Calculated properties

We ran HSE06 (partly with r2SCAN force constants) + T-matrix on a substitutional Br impurity at the C site in 3C-carborundum (No. 216) (charge state +3) (remark: not checked against measurements; the defect's scattering is probably a little low; a charged defect's resonance can depend on the cell's size; from a small supercell, whose images affect the defect strongly) and found that its frequency of the lowest phonon-scattering resonance, sharp or broad, determined from scattering phase shifts is 5.1 THz.